Simulation summary

BaTeO4 (I41/a)
functional: r2SCAN
band-gap shift per unit pressure: 23.8 meV/GPa
calculated change in band gap per unit volumetric strain: -1.47 eV
calculated slope of the minimum direct gap vs. ln(V/V0): -1.47 eV
K: 61.8 GPa

Gd3NCl6 (P-1)
functional: r2SCAN
band-gap shift per unit pressure: 17.4 meV/GPa
calculated change in band gap per unit volumetric strain: -0.58 eV
calculated slope of the minimum direct gap vs. ln(V/V0): -0.62 eV
slope of ln(magnetic moment) vs. ln(volume): 0.01
K: 33.6 GPa